DFT results

single platinum adatom on copper (100) subjected to 3% in-plane biaxial compression by transition-state theory on RPBE with r2SCAN+rVV10's prefactor (remark: not checked against measurements; the prefactor is assumed, and may be tenfold off) -> exchange rate per path with a surface atom at 25 °C 0.010 s⁻¹, exchange rate per path with a surface atom at 100 °C 8.0 s⁻¹, exchange rate per path with a surface atom at 250 °C 16000 s⁻¹, exchange rate per path with a surface atom at 400 °C 1.1e+06 s⁻¹